B3LYP run on Pb3STe2 (I4/mmm) finished: calculated bandgap = 1.18 eV
DFT-HSE06 run on ScGaN2O8 (P-4, no. 81) finished: calculated bandgap = 6.02 eV
PBE0 run on InGaSeTe (P3m1) finished: calculated bandgap = 1.38 eV
DFT-PBEsol run on WMoSi2C4 (P3m1, no. 156), P3m1 order with 30% unlike pairs finished: calculated bandgap = 0.00 eV